DFT results

We ran hybrid DFT (HSE06) on the (100) surface of HfMoN2 (Pnma) (10.9 Å film) (remark: doubtful: it includes the strain energy of another functional's geometry) and found that its surface energy is 3.34 J/m2.
When a (110) slab of MnRhTe (No. 216) (8.6-Å-thick slab) is calculated with DFT-PBEsol, the surface energy is 1.06 J/m2.
When the (100) surface of CaPd2Sb (Pnma) (11.3 Å film) is calculated with DFT (LDA) (remark: doubtful: it includes the strain energy of another functional's geometry), the surface energy is 1.36 J/m2.
We ran r2SCAN+D3(BJ)-ATM on a (100) slab of In5GaAs2Sb4 (No. 5) (20.1-Å-thick slab) and found that its surface energy is 0.55 J/m2.
When a (100) slab of BaAlSiF (No. 129) (8.4-Å-thick slab) is calculated with DFT-PBEsol, the surface energy is 0.76 J/m2.
We ran WC on a (11-20) slab of PtFeO2 (No. 166) (5.6-Å-thick slab) (remark: doubtful: it includes the strain energy of another functional's geometry) and found that its surface energy is 1.39 J/m2.
When a (100) slab of LaPd5Ag2 (No. 139) (8.3-Å-thick slab) is calculated with AM05 (remark: doubtful: it includes the strain energy of another functional's geometry), the surface energy is 1.40 J/m2.
When a (110) slab of Pd7Al3 (No. 12) (15.4-Å-thick slab) is calculated with hybrid DFT (HSE06) (remark: doubtful: it includes the strain energy of another functional's geometry), the surface energy is 1.66 J/m2.
When a (001) slab of CrB-type strontium monogermanide (14.5-Å-thick slab) is calculated with PET-OMAD-S (machine-learned potential), the surface energy is 0.63 J/m2.
When a (110) slab of Mn2FeGa (No. 216) (6.0-Å-thick slab) is calculated with hybrid DFT (HSE06) (remark: doubtful: it includes the strain energy of another functional's geometry), the surface energy is 0.95 J/m2.
We ran DFT-PBEsol on a (11-20) slab of Y4InSnC2 (No. 187) (8.9-Å-thick slab) and found that its surface energy is 1.21 J/m2.
When a (100) slab of Fe3Pt4Ni2 (No. 12) (7.8-Å-thick slab) is calculated with AM05 (remark: doubtful: it includes the strain energy of another functional's geometry), the surface energy is 2.63 J/m2.
When a (100) slab of ScPd2Cu (No. 139) (10.1-Å-thick slab) is calculated with BEEF-vdW (remark: doubtful: it includes the strain energy of another functional's geometry), the surface energy is 1.51 J/m2.
When a (100) slab of TaCo2Al5 (No. 139) (7.8-Å-thick slab) is calculated with DFT-PBEsol, the surface energy is 2.33 J/m2.
We ran PET-MAD-S 1.6 (machine-learned potential) on a (010) slab of CaAu3Sn3 (No. 11) (4.7-Å-thick slab) and found that its surface energy is 0.62 J/m2.
We ran DFT (r2SCAN) on the (0001) surface of MgAg4Al2 (R-3m) (6.9 Å film) and found that its surface energy is 0.80 J/m2.
When a (10-10) slab of Mg6RhBi2 (No. 189) (7.0-Å-thick slab) is calculated with HSE03 (remark: doubtful: it includes the strain energy of another functional's geometry), the surface energy is 0.48 J/m2.
We ran PET-OMAD-S (machine-learned potential) on a (100) slab of CdHg2Zn2Se5 (No. 44) (8.3-Å-thick slab) and found that its surface energy is 0.27 J/m2.
We ran DFT (r2SCAN) on the (100) surface of Tl4InBr5 (I4/m) (5.2 Å film) and found that its surface energy is 0.14 J/m2.
When a (11-20) slab of SrHOCl (No. 186) (8.2-Å-thick slab) is calculated with SevenNet-0 (machine-learned potential), the surface energy is 0.41 J/m2.
When the (001) surface of Sc3GeTe2 (Fddd) (12.0 Å film) is calculated with SevenNet-l3i5 (machine-learned potential), the surface energy is 1.08 J/m2.
When a (11-20) slab of BaVAsO6 (No. 149) (5.0-Å-thick slab) is calculated with DFT-PBEsol, the surface energy is 0.25 J/m2.
When the (11-20) surface of CoAl5 (P-3m1) (8.4 Å film) is calculated with DFT (r2SCAN) (remark: doubtful: it includes the strain energy of another functional's geometry), the surface energy is 1.34 J/m2.
We ran rev-vdW-DF2 on the (11-20) surface of Ba2AuO2I (R-3m) (4.3 Å film) (remark: doubtful: it includes the strain energy of another functional's geometry) and found that its surface energy is 0.48 J/m2.